DFT results

| Compound | Space group | Case | Functional | Remark | Result | expt. |
|---|---|---|---|---|---|---|
| ZnPbO$_3$ | R32, rhombohedral | - | PBEsol+U | doubtful: the gap is so narrow that the bands may be crossed or inverted | computed band gap 0.14 eV | - |
| wurtzite AlN | P63mc | -0.5% uniaxial strain along [0001] | PBEsol+D3(BJ) | - | energy relative to the unstrained cell 0.307 meV/atom; uniaxial stress, positive in tension -1.492 GPa | - |
| MnIrPtAu | Pmmm, orthorhombic | - | PET-OMat-S (machine-learned potential) | not the ground state | formation energy -0.06 eV per atom | - |
| MgTi$_2$O$_5$ | Pmmn, orthorhombic | - | evGW@r²SCAN | - | computed smallest direct gap 6.750 eV | MgTi2O5 (pseudobrookite, Cmcm): band gap = 3.4 eV |